Simulation summary

| Compound | Space group | Case | Theory | Result |
|---|---|---|---|---|
| TaGeSe2 | P-6m2 | - | HSE06 hybrid DFT | frequency of the lowest Γ-point optical mode (negative values denote imaginary frequencies) 45.87 cm^-1 |
| In6NP4As | R3 | +2% biaxial strain in the (0001) plane | r2SCAN meta-GGA | frequency of the lowest Γ-point optical mode (negative values denote imaginary frequencies) 55.56 cm^-1 |
| magnesium lead tin selenide MgPb2Sn2Se5 | Imm2 | - | MACE-MPA-0 (machine-learned potential) | frequency of the lowest Γ-point optical mode (negative values denote imaginary frequencies) -76.46 cm^-1 |
| MgLi2SiTe4 | I-42m | -1% axial strain in the [100] direction | r2SCAN meta-GGA | frequency of the lowest Γ-point optical mode (negative values denote imaginary frequencies) 50.65 cm^-1; average electronic part of the relative permittivity 5.610; mean long-wavelength refractive index 2.369 |